Computed values

[one-shot HSE06 on r2SCAN+rVV10 orbitals and geometries] freestanding ZrO2 membrane with (001) faces and 6 cation layers, derived from the polar oIII polymorph (Pca2_1), polar axis c, 1×2 cell, with 2 × (OH⁻ added on the positive face and H⁺ added on the negative face), doped with 1 Ce for Zr per 53 Å² cell, dopants in the outermost cation layer at the polarization's negative face (remark: the same calculation in r2SCAN+rVV10 missed its lab check): segregation energy per Ce atom from the film center, negative if favored = -0.554 eV per Ce